Calculated properties

r2SCAN predicts that SnCoSm$_{3}$ (#221) (remark: doubtful) has a cell volume per atom of 28.7 Å^3/atom.
evGW@r2SCAN predicts that ordered AlAs$_{0.4}$Sb$_{0.6}$ (#160) (using the Ga$_{5}$As$_{2}$Sb$_{3}$ cell parameters) has a calculated lowest direct bandgap of 1.493 eV.